transition-state theory on rev-vdW-DF2//r2SCAN+rVV10 predicts that the reaction SiH3CH3(g) → SiH2CH3* + H* (dissociative adsorption) at two bonded surface atoms (bare Si and bare Si) on H-terminated Si(110) except at the reaction site (1.25 nm² supercell) (remark: r2SCAN+rVV10 missed its lab check on barriers) has a log10[k(800 °C)/s⁻¹], starting from the adsorbed state of 10.3 and a log10[k(1000 °C)/s⁻¹], starting from the adsorbed state of 10.6.